DFT results

Task: estimate the PW91 result for Fe1 Ni3 [#139].
Answer: DOS near EF (about ±0.2 eV) 0.973 states/eV per atom, average Fermi velocity 2.436 10⁵ m/s, degree of spin polarisation around EF -67.14 % and largest atomic spin magnetic moment 2.782 Bohr magnetons
As measured, Fe1 Ni3 (phase not stated) has an ordered moment of 2.97 μB (for Fe, ordered alloy, order about 0.9 assumed, neutron diffraction).

Task: estimate the PBEsol result for C1 Cd3 Sc1 [#221] (in the ScAg₃C lattice).
Answer: bulk modulus B 172 GPa

Q: What does PBE give for CuGaW2O8 [P2] (-1% uniaxial strain along [100])?
A: The longest center-to-vertex distance in the O coordination polyhedron is 2.244 Å and the mean transverse normal strain is 0.298 %.

Q: What does r²SCAN+SOC give for Al1 N2 Y1 [#12] (remark: doubtful: it includes the strain energy of another functional's geometry)?
A: The enthalpy of formation is -1.39 eV per atom.

Task: estimate the CHGNet 0.3.0+D3(BJ) (machine-learned potential) result for Al1 As4 In3 [#160] (biaxially strained by -1.5% in the (0001) plane).
Answer: volume per atom 26.3 Å³/atom

Task: estimate the rev-vdW-DF2 result for Ge2 S1 Se1 [#31] (biaxially strained by +3% in the (010) plane).
Answer: E_strain 10.31 meV/atom and average in-plane stress (tensile positive) 2.378 GPa

Q: What does PBE give for Ga1 O3 Sc1 [#155] (in the InGaO₃ lattice)?
A: The average electron effective mass is 0.39 m_e.

Q: What does mBJ give for titanium orthosilicate [#65]?
A: The directionally averaged hole effective mass (harmonic mean) is 2.013 m_e.

Q: What does PBEsol give for Ge2 Si1 [#139]?
A: The DOS near EF (about ±0.2 eV) is 0.428 states/eV per atom, the average Fermi velocity is 12.04 10⁵ m/s and the energy per atom referenced to the P3m1 structure is 316.8 meV/atom.

Q: What does PBE give for Ba1 Bi1 Cr1 S6 Sr1 [#216]?
A: The volume per atom is 25.1 Å³/atom.

Q: What does rSCAN give for ScHf2Nb [Pmm2] (+1.5% biaxial strain in the (001) plane, other dimensions held)?
A: The DOS near EF (about ±0.2 eV) is 0.822 states/eV per atom and the average Fermi velocity is 3.173 10⁵ m/s.

Q: What does PBEsol give for HfTiN2 [P-6m2]?
A: The lattice parameter along the a axis is 3.035 Å, the lattice constant c is 5.236 Å, the mass density is 10.12 g/cm^3 and the mean distance to the closest neighbouring atom is 2.171 Å.

Q: What does PBEsol give for Mo1 O9 W2 [#65] (under +3.38% shear between [001] and [100])?
A: The E_strain is 3.150 meV/atom and the shear stress is 2.023 GPa.

Q: What does MACE-MPA-0 (machine-learned potential) give for Hg1 S2 Zn1 [#187]?
A: The G_Hill is 15.31 GPa, the Young's modulus E in the Hill approximation is 41.92 GPa, the C11 is 93.37 GPa, the C12 is 68.83 GPa, the C13 is 36.04 GPa and the C33 is 53.67 GPa.

Q: What does EAM (force field) give for Al1 Cu3 Fe1 Pd3 [#115]?
A: The C44 is 60.71 GPa.

Task: estimate the PBE result for Al3 P2 Sb1 [#156].
Answer: enthalpy of formation -0.40 eV per atom